| crystal | symmetry | system | functional | remark | result |
|---|---|---|---|---|---|
| TlSbF6 | R-3 | - | DFT (PBEsol) | doubtful: two programs disagree under PBEsol | Poisson's ratio (Hill) 0.315 |
| Cs$_{2}$SeI$_{6}$ | Fm$\bar{3}$m, no. 225 | - | N12 | - | Poisson's ratio (Hill) 0.250; aggregate compressional wave velocity V$_{P}$ 1.689 km s⁻¹; transverse sound velocity v$_{t}$ of the polycrystalline aggregate 0.975 km s⁻¹; θ$_{D}$ from the mean sound velocity 91.07 K |
| InCa | Pm$\bar{3}$m, no. 221 | on the lattice of CaLi | DFT (PBEsol) | doubtful | Poisson's ratio (Hill) 0.225 |
| MnScGe | Pnma, no. 62 | - | r2SCAN meta-GGA | not the ground state | Poisson's ratio (Hill) 0.203; aggregate compressional wave velocity V$_{P}$ 5.756 km s⁻¹; transverse sound velocity v$_{t}$ of the polycrystalline aggregate 3.513 km s⁻¹; θ$_{D}$ from the mean sound velocity 444.0 K |